compound  space group  functional  DOS at E_F [per eV per atom]
NbSn5  Pmma  DFT (r2SCAN)  0.45